First-principles data

W2TaMoGe2Si6 in I4mm / DFT (PBEsol) / formation energy -0.40 eV/atom
Ge1 Si5 in P3m1 / PW91 (remark: doubtful: it includes the strain energy of another functional's geometry) / formation energy 0.01 eV/atom
HfNi2Si2 in I4/mmm / PET-OMat-S (machine-learned potential) / formation energy -0.76 eV/atom
VWSi4 in Cmmm / vdW-DF-cx (remark: doubtful: it includes the strain energy of another functional's geometry) / formation energy -0.43 eV/atom
Ba1 Nb1 O3 in Pm3̄m / DFT (PBE) (remark: doubtful: it includes the strain energy of another functional's geometry) / formation energy -2.79 eV/atom
PdCoOSe in R3m / DFT (PBE) / formation energy -0.31 eV/atom
In3Ga2AlN6 in Cm / PET-OMat-S (machine-learned potential) / formation energy -0.34 eV/atom
Ge1 Ru1 in Pm3̄m / DFT (PBE) / formation energy -0.23 eV/atom
Ag4 B3 C1 in P6̄m2 / LAK (remark: doubtful: it includes the strain energy of another functional's geometry) / formation energy 0.53 eV/atom
ordered PdCd₀.₅Hg₁.₅Al in Pm / DFT (PBEsol) / formation energy -0.25 eV/atom
ordered Ta₀.₅Nb₀.₅N in P6̄m2 / vdW-DF-cx (remark: doubtful: it includes the strain energy of another functional's geometry) / formation energy -1.59 eV/atom
ordered SrZr₀.₅Ti₀.₅O₃ in Fm3̄m / WC / formation energy -3.30 eV/atom
CsRbAg4I6 in Amm2 / DFT (PBEsol) / formation energy -0.81 eV/atom
Ge2 Se1 Sn1 Te2 in P3m1 / AM05 (remark: doubtful: it includes the strain energy of another functional's geometry) / formation energy -0.19 eV/atom
Cr1 N1 P1 W1 in P3m1 / PET-OMat-S (machine-learned potential) / formation energy -0.30 eV/atom
TlSe-type thallium monosulfide / optB86b-vdW / formation energy -0.32 eV/atom; vs expt.: formation enthalpy = -52.72 kJ/mol (298 K)